{"compound": "epsilon-bismuth(III) oxide", "method": "DD-RSH-CAM with spin-orbit coupling", "computed difference between the lowest direct and fundamental band gaps (E_dir − Eg) in DD-RSH-CAM [eV]": 0.00}
{"compound": "InTe", "space_group": "P-62c", "method": "r2SCAN", "net spin moment [μ_B/atom]": 0.00}